{"compound": "AlN(10-10) slab with each top Al terminated by a single OH and each top N by a single H", "system": "Si atom (bonded to 4 Cl, and to 2 O of the surface) of intact adsorbed SiCl4, adsorption density 1.08 nm⁻²", "method": "r2SCAN+rVV10", "remark": "the surface is metastable, as it has a lower form; at best metastable, as a reacted form is lower", "shortest bond length Si-Cl [Å]": 2.13, "longest bond length Si-Cl [Å]": 2.29, "bond length Si-O (to the surface) [Å]": 1.89, "height above the adsorbate-free surface's top heavy atom [Å]": 1.4}